Calculated properties

HSE06-D3(BJ)//r²SCAN+rVV10 with a CCSD(T) cluster correction predicts that the etch step (*C)3CF + F(g) → (*C)2CF2 + *C• (F• breaking the C-C back bond) on fluorine-terminated diamond(111), one F atom per top C (0.88 nm² surface cell) (remark: not checked against measurements) has an adsorption energy of the reactant in the initial state, negative when bound of -0.01 eV. HSE06-D3(BJ)//r²SCAN+rVV10 gives the reaction O-H* + SiH2Cl2 → O-SiH2Cl* + HCl (first ligand exchange) on hydroxylated α-Al$_2$O$_3$(0001) slab carrying 5.1 terminal OH and 5.1 bridging OH groups per square nanometre (1.37 nm² supercell) (remark: not checked against measurements) a pre-reaction adsorption energy (negative = energetically favorable) of -0.63 eV, an overall reaction energy ΔE (isolated reactants → isolated products) of -0.65 eV, an energy change on going from infinitely separated reactants to surface-bound products, before any desorb of -0.77 eV and a gaseous product desorption energy of 0.13 eV.